formula & space group & theory & result \\
\hline
PaBaCsO4 & I4mm & DFT-r2SCAN & number of electrons in occupied 5f states per Pa atom 1.6; occupied Pa 5f band center relative to the valence band maximum -1.54 eV; number of electrons in occupied 2p states per O atom 4.9; occupied O 2p band center relative to the valence band maximum -1.77 eV \\
SnTaTe2 & P-6m2 & r2SCAN+rVV10 & number of electrons in occupied 5s states per Te atom 1.7; Te 5s-band center vs. EF (occupied states) -11.73 eV; number of electrons in occupied 5p states per Te atom 4.2; Te 5p-band center vs. EF (occupied states) -3.37 eV \\
ZrSc2K2Te6 & C2/m & r2SCAN+rVV10 & number of electrons in occupied 3p states per K atom 6.0; occupied K 3p band center relative to the valence band maximum -14.44 eV; number of electrons in occupied 3d states per Sc atom 1.7; number of electrons in occupied 4d states per Zr atom 2.7; number of electrons in occupied 5s states per Te atom 1.8; occupied Te 5s band center relative to the valence band maximum -10.77 eV \\
Ga3Y2Ge & Pmm2 & DFT-r2SCAN & number of electrons in occupied 4d states per Y atom 2.1; Y 4d-band center vs. EF (occupied states) -2.28 eV; number of electrons in occupied 4s states per Ga atom 0.9; Ga 4s-band center vs. EF (occupied states) -7.73 eV; number of electrons in occupied 4p states per Ga atom 2.3; Ga 4p-band center vs. EF (occupied states) -3.41 eV \\
SnSc6Ge2Se3 & C2/m & DFT-r2SCAN & number of electrons in occupied 3d states per Sc atom 1.8; Sc 3d-band center vs. EF (occupied states) -2.33 eV; number of electrons in occupied 5s states per Sn atom 1.4; Sn 5s-band center vs. EF (occupied states) -7.31 eV; number of electrons in occupied 5p states per Sn atom 3.3; Sn 5p-band center vs. EF (occupied states) -1.72 eV \\
Pd5IrZr6 & Immm & DFT-r2SCAN & number of electrons in occupied 4d states per Zr atom 2.9; Zr 4d-band center vs. EF (occupied states) -2.54 eV; number of electrons in occupied 5d states per Ir atom 7.9; Ir 5d-band center vs. EF (occupied states) -3.60 eV; number of electrons in occupied 4d states per Pd atom 9.2; Pd 4d-band center vs. EF (occupied states) -3.79 eV \\
CdLi2O2 & P-3m1 & DFT-r2SCAN & number of electrons in occupied 4d states per Cd atom 10; occupied Cd 4d band center relative to the valence band maximum -6.54 eV; number of electrons in occupied 2p states per O atom 5.4; occupied O 2p band center relative to the valence band maximum -1.57 eV \\
AgPt2Ca4 & R-3m & DFT-r2SCAN & number of electrons in occupied 5d states per Pt atom 9.5; Pt 5d-band center vs. EF (occupied states) -3.04 eV; number of electrons in occupied 4d states per Ag atom 9.9; Ag 4d-band center vs. EF (occupied states) -5.37 eV \\
CrB-type PtTh & - & DFT-r2SCAN & number of electrons in occupied 6d states per Th atom 2.7; Th 6d-band center vs. EF (occupied states) -2.92 eV; number of electrons in occupied 5f states per Th atom 0.5; Th 5f-band center vs. EF (occupied states) -2.55 eV; number of electrons in occupied 5d states per Pt atom 8.8; Pt 5d-band center vs. EF (occupied states) -4.03 eV \\
TiNb5C6 & C2/m & DFT-r2SCAN & number of electrons in occupied 3d states per Ti atom 2.7; Ti 3d-band center vs. EF (occupied states) -3.81 eV; number of electrons in occupied 4d states per Nb atom 3.9; number of electrons in occupied 2p states per C atom 3.3; C 2p-band center vs. EF (occupied states) -4.35 eV \\
FrP & P212121 & r2SCAN+rVV10 & number of electrons in occupied 3p states per P atom 3.9; occupied P 3p band center relative to the valence band maximum -2.74 eV \\
AuSc2N & Cmcm & DFT-r2SCAN & number of electrons in occupied 3d states per Sc atom 1.7; Sc 3d-band center vs. EF (occupied states) -2.73 eV; number of electrons in occupied 5d states per Au atom 9.6; Au 5d-band center vs. EF (occupied states) -4.91 eV; number of electrons in occupied 2p states per N atom 4.2; N 2p-band center vs. EF (occupied states) -4.05 eV \\